DFT results

1. β-silicon nitride, Ge_N, charge -2, spin 1/2, on the N site with 3 Si at a mean 1.74 Å, about Cs symmetry, nucleus: N with 3 Si at 1.71 to 1.74 Å, 4.5 Å from the atom with the most spin, mean of 2 alike: DD-PBE0 on HSE06 geometries (remark: this charge is never the stable one) a_iso(¹⁴N) 5.47 MHz, dipolar hyperfine coupling T of ¹⁴N (A∥ = A_iso + 2T) 0.31 MHz, quadrupolar coupling constant C_Q for nitrogen-14 -2.09 MHz, ∫(ρ↑ − ρ↓) dV over the atom's Voronoi cell 0.008 electrons